Computed values

Task: estimate the r²SCAN ΔSCF on r²SCAN+rVV10 geometries result for a surface Hf atom (bonded to 5 O, and to O and Cl of the adsorbate; 3.0 Å below the adsorbate-free surface's top heavy atom) beside reacted SOCl2 (split into ClO2S (with O from the slab, on Hf) and Cl (on Hf)) on amorphous HfO2 surface with OH at an areal density of 6.7 nm⁻² (0.84 nm⁻² coverage) (remark: its lab check passed, but had no case like this; one small patch, and a learned potential made the glass; its calibration, in a metal, may not carry over; other products may be lower; less sure for a transition metal in a compound).
Answer: EB(Hf 4f7/2) (adsorbate-free surface E_vac = 0, calibrated to one experimental line) 21.09 eV